Calculations on a Te_Br center (site 2 of 2) in monoclinic Br2CaH2O2Pb (Cm, monoclinic) (site fraction 1/8) with r2SCAN+rVV10 yield an energy of substitution of 3.16 eV.

Calculations on Ge3Sn5 (I-42m) with GFN1-xTB (tight binding) yield a V/N of 29.5 Å3/atom.

With HSE06, we obtain for a (100)-oriented surface of tetragonal strontium iron rhenium oxide (8.3 Å thick film) (remark: doubtful) a magnetic moment of 0.43 μB per atom.

With HISS, we obtain for a Te_Se center (next to 2 Mo and 1 Sn) in a sheet of MoSe4Sn (site fraction 1/24) (remark: doubtful: this k-mesh is coarse for a metal) a work function φ of 5.83 eV.

Calculations on a Ru_Fe center (next to 5 Co and 3 Fe) in rhombohedral Co3Fe5 (R-3m, rhombohedral) (site fraction 1/20) with r2SCAN yield a lattice parameter a of 4.023 angstrom, a cell length c of 19.74 angstrom, an average distance from the dopant site to its 8 nearest neighbors of 2.491 angstrom and a change in average atomic volume of 1.134 %.

With HSE06, we obtain for a (010)-oriented surface of monoclinic Ga3In2P2Sb3 (Cm, monoclinic) (6.4 Å thick film) a VBM depth below vacuum of 5.26 eV.

Calculations on tetragonal BPSe4 (I-4, tetragonal) with PBEsol yield a V/N of 22.2 Å3/atom.

Calculations on a (010)-oriented surface of orthorhombic C2NiYb (Amm2, orthorhombic) (4.5 Å thick film) with mBEEF (remark: 4f levels left out) yield an EA of 3.70 eV.

Calculations on Cs3Ca3SeI8 (Cm) (far pair) with HSE06 (remark: doubtful: the reference from which the result counts may be unsound) yield an energy of the pair relative to the two isolated defects of -0.042 eV.

Calculations on orthorhombic digallium pentatelluride (Cmc21, orthorhombic) with r2SCAN+rVV10 yield a V/N of 32.4 Å3/atom.

Calculations on a C_P center (next to 3 Al and 1 In) in trigonal AlAs4In5P2 (P3m1, trigonal) (site fraction 1/8) with PBEsol yield an energy of substitution of 3.31 eV.

With optB86b-vdW, we obtain for the (110) surface of Mg2SeTe (I-42d) (8.8 Å film) an EA of 3.52 eV.

Calculations on a (100)-oriented surface of tetragonal Cu2LuSi2 (I4/mmm, tetragonal) (3.9 Å thick film) with PBEsol yield an average DOS within approximately ±0.2 eV of the Fermi level of 0.295 states/eV per atom.

With SevenNet-0 (machine-learned potential), we obtain for orthorhombic Co6TaTi (Pmm2, orthorhombic) (remark: doubtful: it relaxed to a cell whose proportions differ from the given one's by over 8%) a formation enthalpy of -0.25 eV atom⁻¹.

With revTPSS, we obtain for a neutral Zr-on-W antisite in ZrV4W (F-43m) (24-atom cell) an average DOS within approximately ±0.4 eV of the Fermi level of 1.360 states/eV per atom.

Calculations on monoclinic ordered Hf0.5Zr0.5S2 (Cm, monoclinic) with PBEsol (remark: doubtful: it includes the strain energy of another functional's geometry) yield a formation enthalpy of -1.71 eV atom⁻¹.